Computed values

According to PBE, trigonal Nb-W-Al compound NbWAl10 in P312, #149 (under biaxial strain of -1.5% in the (0001) plane) has a lattice parameter a of 4.882 Å, a c of 9.041 Å, a ρ of 4.863 g/cm³, an average nearest-neighbor distance ⟨d_NN⟩ of 2.774 Å, a min. Nb–1NN distance of 2.804 Å and a distance from Nb to its farthest first-shell neighbor of 2.819 Å.
According to PBE+U, hexagonal Gd-Hf-W-Fe compound Gd6Hf3W4Fe in P63/mmc, #194 has a lattice parameter a of 9.009 Å and a c of 9.031 Å.